compound	symmetry	functional	remark	result
YMg₂SbO₆	R-3	r²SCAN	-	lowest q = 0 optical phonon frequency ν_opt (minus sign if imaginary) 166.2 cm-1; mean high-frequency relative permittivity 3.334; directionally averaged long-wavelength refractive index 1.826; Δn (ne − no) 0.006
SrCaRh3Mg	R3m	BEEF-vdW	-	mean atomic volume 20.1 Å³ per atom
Ru₂O₂IBr₃	P1	HSE	-	calculated band gap 0.00 eV
Ba3P2Se8	R-3m	GGA-PBEsol	doubtful: the gap is so narrow that the bands may be inverted	electron band mass 0.17 m_e